First-principles data

formula; space group; case; theory; remark; result
Cu2CdSiTe2Se2; Fmm2; F on Te's site; r2SCAN+rVV10 with HSE06 band edges; -; "transition level above valence band (+1/-1) 0.94 eV; transition level below conduction band (+1/-1) 0.25 eV"
zinc-blende GaAs; -; vacancy–silicon complex (V_As–Si_Ga); r²SCAN; Si_Ga–v_As can rearrange into a lower defect; transition level above valence band (+2/0) 0.31 eV
HfSiO4; I41/amd; interstitial H; HSE; -; "transition level above valence band (+1/-1) 4.69 eV; transition level below conduction band (+1/-1) 2.54 eV"
tetragonal AgCd2InSe4; #121; nitrogen atom occupying a selenium lattice site; HSE; further charges may be stable; "transition level above valence band (0/-1) 0.20 eV; transition level below conduction band (0/-1) 0.99 eV"